ωB97M-V/C-PCM//B3LYP-D4 predicts that the Si–N bond-breaking reaction between H3PO4 and Si(NH2)2F-NHSiH3 (silicon nitride in the cluster approximation) under aqueous conditions (2 added explicit waters, c(etchant) = 1 mol/L, along the associative path) (remark: this method missed its lab check; the change with temperature is unreliable; probably overstates the barrier, as another protonated group would leave first; ωB97M-V's Si-N barriers are far below those from measured etch rates) has a log10 of the per-bond transition state theory rate in s⁻¹ at 80 °C in 1 M etchant of 9.3 and a log10 of the per-bond transition state theory rate in s⁻¹ at 160 °C in 1 M etchant of 8.8. r²SCAN-D4/SMD//B3LYP-D4 predicts that the splitting of the Ge–Ge bond of the SiGe model cluster Ge(GeH3)(SiH3)(OH)-GeH3 in water with HF2⁻ as the etching species (direct mechanism with no adduct intermediate, 3 additional explicit waters, etchant concentration 1 mol/L) (remark: this method missed its lab check; the change with temperature is unreliable; ωB97M-V's barriers for Ge and SiGe are far above those from measured etch rates) has a log10 of the per-bond transition state theory rate in s⁻¹ at 80 °C in 1 M etchant of -8.0.